Computed values

Crystal & Symmetry & Theory & Result \\
\hline
Y$_5$Co$_2$O$_{12}$ & P1, no. 1 & DFT-HSE06 & largest sphere-integrated Co moment magnitude 1.66 Bohr magnetons; largest sphere-integrated O moment magnitude 0.10 Bohr magnetons \\
La6Sb5Se & C2/m & r2SCAN+rVV10 & mean net atomic charge of La from Bader analysis 1.60 e; mean net atomic charge of Sb from Bader analysis -1.63 e; mean net atomic charge of Se from Bader analysis -1.41 e \\